First-principles data

MoNi2Si2 in P4/mbm, no. 127 by DFT-PBEsol → elastic constant C33 389.2 GPa, elastic constant C44 102.3 GPa, Poisson's ratio (Hill average) 0.280, longitudinal speed of sound in a polycrystal 7.172 km/s, transverse speed of sound in a polycrystal 3.965 km/s, elastic Debye temperature 578.0 K
Zn3CdAt8 in P-3m1, no. 164 by rVV10 → elastic constant C33 28.78 GPa, elastic constant C44 3.65 GPa, highest zone-centre vibration of the computed cell 131.8 cm⁻¹, energy of mixing from CdAt2 and ZnAt2 in the P-3m1 structure 4.968 meV/atom, Poisson's ratio (Hill average) 0.359
SrInAlTe4 in P4/nbm, no. 125 by DFT-PBEsol → elastic constant C33 62.12 GPa, elastic constant C44 13.71 GPa, Poisson's ratio (Hill average) 0.255, longitudinal speed of sound in a polycrystal 2.942 km/s, transverse speed of sound in a polycrystal 1.688 km/s, elastic Debye temperature 172.6 K
YZrIn in P63/mmc by DFT-PBEsol → elastic constant C33 165.0 GPa, elastic constant C44 37.86 GPa, Drude plasma energy (mean over directions) 3.525 eV, Drude plasma energy (in the basal plane) 2.487 eV, Drude plasma energy (along c) 4.991 eV, resistivity times mean free path, ρλ (mean over directions) 11.75 10⁻¹⁶ Ω m²
Ti4CSb2P in P-3m1 by DFT-PBEsol → elastic constant C33 222.0 GPa, elastic constant C44 115.1 GPa, Poisson's ratio (Hill average) 0.344
Co2PtPdSi2 in P4mm, no. 99 by DFT-PBEsol → elastic constant C33 359.6 GPa, elastic constant C44 65.71 GPa, Poisson's ratio (Hill average) 0.357, longitudinal speed of sound in a polycrystal 5.534 km/s, transverse speed of sound in a polycrystal 2.609 km/s, elastic Debye temperature 377.7 K
CGe8Si3 in P3m1, no. 156 by DFT-HSE06 → elastic constant C33 218.2 GPa, elastic constant C44 49.70 GPa, Poisson's ratio (Hill average) 0.238, Vickers hardness (empirical estimate) 8.254 GPa, longitudinal speed of sound in a polycrystal 5.858 km/s, transverse speed of sound in a polycrystal 3.434 km/s
BaPtF6 in R-3m by optPBE-vdW → elastic constant C33 115.7 GPa, elastic constant C44 19.41 GPa, Poisson's ratio (Hill average) 0.312, longitudinal speed of sound in a polycrystal 3.749 km/s, transverse speed of sound in a polycrystal 1.958 km/s, elastic Debye temperature 263.4 K
Sc5C in R-3m by DFT-r2SCAN → elastic constant C33 130.9 GPa, elastic constant C44 17.74 GPa, Poisson's ratio (Hill average) 0.302, longitudinal speed of sound in a polycrystal 5.947 km/s, transverse speed of sound in a polycrystal 3.168 km/s, elastic Debye temperature 378.5 K
LaTi2CoPd in I4mm, no. 107 by DFT-PBEsol → elastic constant C33 138.8 GPa, elastic constant C44 22.86 GPa, Poisson's ratio (Hill average) 0.370, longitudinal speed of sound in a polycrystal 4.667 km/s, transverse speed of sound in a polycrystal 2.118 km/s, elastic Debye temperature 268.6 K
LuIn2Al in P4/mmm, no. 123 by vdW-DF2 → elastic constant C33 65.89 GPa, elastic constant C44 18.93 GPa, Poisson's ratio (Hill average) 0.310, longitudinal speed of sound in a polycrystal 3.071 km/s, transverse speed of sound in a polycrystal 1.612 km/s, elastic Debye temperature 184.2 K
Rb3AsO4 in P63 by DFT-PBEsol → elastic constant C33 16.54 GPa, elastic constant C44 7.22 GPa, Poisson's ratio (Hill average) 0.334, longitudinal speed of sound in a polycrystal 2.128 km/s, transverse speed of sound in a polycrystal 1.063 km/s, elastic Debye temperature 119.8 K
BaGa4Zn3 in P4/mmm by DFT-PBEsol → elastic constant C33 112.5 GPa, elastic constant C44 34.22 GPa, Poisson's ratio (Hill average) 0.294, longitudinal speed of sound in a polycrystal 3.877 km/s, transverse speed of sound in a polycrystal 2.093 km/s, elastic Debye temperature 257.6 K
CuHg2AlS4 in I-4 by DFT-PBEsol → elastic constant C33 88.72 GPa, elastic constant C44 33.46 GPa, Poisson's ratio (Hill average) 0.353, longitudinal speed of sound in a polycrystal 4.176 km/s, transverse speed of sound in a polycrystal 1.991 km/s, elastic Debye temperature 240.3 K
LaPtAsF in P4/nmm, no. 129 by DFT-PBEsol → elastic constant C33 164.6 GPa, elastic constant C44 63.14 GPa, Poisson's ratio (Hill average) 0.314, longitudinal speed of sound in a polycrystal 4.255 km/s, transverse speed of sound in a polycrystal 2.217 km/s, elastic Debye temperature 284.4 K
TiWSSe3 in P3m1 by rVV10 → elastic constant C33 52.21 GPa, elastic constant C44 8.51 GPa, Poisson's ratio (Hill average) 0.280